GAM run on ordered SrMg0.5Hg1.5 (Cm) finished: density of states within about 0.2 eV of the Fermi energy = 0.697 states/eV per atom
HSE06 run on RhSn2 (Fm-3m) finished: density of states within about 0.2 eV of the Fermi energy = 0.316 states/eV per atom, ⟨vF⟩ = 10.20 10⁵ m/s, shear modulus (VRH average) = 34.91 GPa, Young's modulus E in the Hill approximation = 95.25 GPa, C11 = 168.3 GPa, C12 = 90.94 GPa
vdW-DF-cx run on VIr2Co (Pmmn) finished: density of states within about 0.2 eV of the Fermi energy = 0.845 states/eV per atom
PBEsol run on TaAu6Sb (P4/mmm), lattice fixed to that of TaPd6Sb finished: density of states within about 0.2 eV of the Fermi energy = 0.618 states/eV per atom, shear modulus (VRH average) = 41.76 GPa, Young's modulus E in the Hill approximation = 120.3 GPa, C11 = 380.3 GPa, C12 = 324.9 GPa, C13 = 309.2 GPa
MS1 run on Fe2Si (P-3m1), -0.5% biaxial strain in the (0001) plane (remark: doubtful) finished: density of states within about 0.2 eV of the Fermi energy = 0.253 states/eV per atom, spin polarization around the Fermi energy = 97.20 %, largest atomic spin magnetic moment = 2.669 Bohr magnetons
HSE06 run on Fe2AlSi (P4/mmm) finished: density of states within about 0.2 eV of the Fermi energy = 0.262 states/eV per atom, ⟨vF⟩ = 6.258 10⁵ m/s, shear modulus (VRH average) = 160.0 GPa, Young's modulus E in the Hill approximation = 392.5 GPa, C11 = 471.7 GPa, C12 = 127.1 GPa
MS1 run on PbSiAs2 (I-42d), lattice fixed to that of CdSiAs2 finished: density of states within about 0.2 eV of the Fermi energy = 0.242 states/eV per atom
PBEsol run on Hf4BC3 (Pm-3m), uniaxially strained by +2.4% along [111], zero transverse strain finished: density of states within about 0.2 eV of the Fermi energy = 0.269 states/eV per atom, strain energy = 9.184 meV atom⁻¹, longitudinal stress in uniaxial tension (+) or compression (−) = 9.787 GPa
r²SCAN run on Pd2Cd (C2/m), lattice fixed to that of Pd2In finished: density of states within about 0.2 eV of the Fermi energy = 0.372 states/eV per atom, shear modulus (VRH average) = 40.81 GPa, Young's modulus E in the Hill approximation = 110.8 GPa, Poisson's ratio (Hill) = 0.358, speed of sound (longitudinal, polycrystalline) = 4.107 km/s, polycrystalline transverse sound velocity = 1.933 km/s
LDA run on HfTiNbGa (P4mm), lattice fixed to that of HfTiNbSn finished: density of states within about 0.2 eV of the Fermi energy = 1.140 states/eV per atom, ⟨vF⟩ = 3.023 10⁵ m/s
PBEsol run on AgInTe2 (P3m1), +1.6% biaxial strain in the (0001) plane, other dimensions held finished: density of states within about 0.2 eV of the Fermi energy = 0.178 states/eV per atom, ⟨vF⟩ = 2.859 10⁵ m/s, strain energy = 5.179 meV atom⁻¹, direction-averaged in-plane stress σip (positive for tension) = 1.504 GPa
TASK run on GeTe (P6_3/mmc) finished: density of states within about 0.2 eV of the Fermi energy = 0.166 states/eV per atom, ⟨vF⟩ = 5.733 10⁵ m/s
r²SCAN+SOC run on Zr3W2 (I4/mmm), +1.6% uniaxial strain along [001] finished: density of states within about 0.2 eV of the Fermi energy = 1.423 states/eV per atom, strain energy = 1.010 meV atom⁻¹, longitudinal stress in uniaxial tension (+) or compression (−) = 1.212 GPa
SOGGA11 run on MgZr2Mo (P4/mmm), +2.25% uniaxial strain along [001] (remark: doubtful: it relaxed to a cell whose proportions differ from the given one's by over 8%) finished: density of states within about 0.2 eV of the Fermi energy = 1.039 states/eV per atom, ⟨vF⟩ = 2.626 10⁵ m/s, strain energy = 0.437 meV atom⁻¹, longitudinal stress in uniaxial tension (+) or compression (−) = 0.361 GPa
HSE06 run on PtCu5 (Cmmm), P = 5 GPa finished: density of states within about 0.2 eV of the Fermi energy = 0.208 states/eV per atom
LDA run on TiNbMo2O6 (R3) finished: density of states within about 0.2 eV of the Fermi energy = 0.731 states/eV per atom, spin polarization around the Fermi energy = -17.51 %, largest atomic spin magnetic moment = 0.689 Bohr magnetons
HSE06 run on Co5AlCu (I4mm) (remark: doubtful: the run may have ended in a false, metastable or unconverged electronic or spin state) finished: density of states within about 0.2 eV of the Fermi energy = 0.268 states/eV per atom, spin polarization around the Fermi energy = -17.91 %, largest atomic spin magnetic moment = 2.056 Bohr magnetons
HSEsol+SOC run on La3Cd2Sn4 (C2/m) finished: density of states within about 0.2 eV of the Fermi energy = 0.355 states/eV per atom
HSE06 run on ordered NbPd2In0.5Ga0.5 (Pmmm), [001], [100] shear strain component = +4.5% finished: density of states within about 0.2 eV of the Fermi energy = 0.507 states/eV per atom, strain energy = 9.433 meV atom⁻¹, shear component of the stress tensor = 4.176 GPa
TM run on RuCuCo (P3m1) finished: density of states within about 0.2 eV of the Fermi energy = 0.879 states/eV per atom, spin polarization around the Fermi energy = -19.94 %, largest atomic spin magnetic moment = 1.753 Bohr magnetons
HSE06 run on Lu3O (P63/mcm), -0.8% biaxial strain in the (10-10) plane finished: density of states within about 0.2 eV of the Fermi energy = 0.644 states/eV per atom, strain energy = 1.207 meV atom⁻¹, direction-averaged in-plane stress σip (positive for tension) = -1.106 GPa
SCAN run on Ta2MnIn (P4/mmm) finished: density of states within about 0.2 eV of the Fermi energy = 0.558 states/eV per atom
vdW-DF-cx run on Zr2CrAg (P4/mmm), biaxially strained by -2% in the (001) plane finished: density of states within about 0.2 eV of the Fermi energy = 1.015 states/eV per atom, ⟨vF⟩ = 3.025 10⁵ m/s
PBEsol run on PdNiSi2 (P4mm) finished: density of states within about 0.2 eV of the Fermi energy = 0.285 states/eV per atom, ⟨vF⟩ = 6.241 10⁵ m/s